tetragonal Pt$_5$Co$_3$ in P4/mmm; r²SCAN; elastic stiffness constant C$_{11}$ 462 GPa; elastic stiffness constant C$_{12}$ 105 GPa; elastic stiffness constant C$_{13}$ 174 GPa; elastic stiffness constant C$_{33}$ 325 GPa; elastic stiffness constant C$_{44}$ 105 GPa; elastic stiffness constant C$_{66}$ 53.4 GPa